Calculated properties

formula, space group, method, result
Sb4GaNAs4, I-4, DFT (PBEsol), bulk modulus K 48 GPa
HgSbOSe, C2, DFT-LDA, formation energy from the elements -0.7 eV per atom